Calculated properties

[PET-MAD-S 1.6 (machine-learned potential)] orthorhombic SrFeN2 (space group Cmce, no. 64), ε_biax = +2.25% in the (100) plane, all other strains zero: energy relative to the unstrained cell = 11.01 meV/atom, mean in-plane stress, positive in tension = 5.278 GPa
[MACE-MPA-0 (machine-learned potential)] Ba2Ir3O8 (space group C2/m): shear modulus (Hill average) = 25.79 GPa, Young's modulus (Hill average) = 71.27 GPa, Poisson's ratio (Hill average) = 0.382, longitudinal speed of sound in a polycrystal = 4.107 km/s, transverse speed of sound in a polycrystal = 1.795 km/s, elastic Debye temperature = 241.4 K
[r²SCAN] tetragonal Fe2WCSn (space group P4/mmm, no. 123), cell parameters taken from Fe2CrCSn: mean distance to the nearest neighbour = 2.129 Å, mean distance from the W site to its 2 nearest neighbours = 2.029 Å
[HSE06+D3] triclinic GaS2 (space group P-1, no. 2): volume = 23.3 Å³ per atom